Simulation summary

With r2SCAN meta-GGA, we obtain for ordered Li₀.₅Na₀.₅BiSe₂ (P2/m) a volume of 25.6 Å3/atom.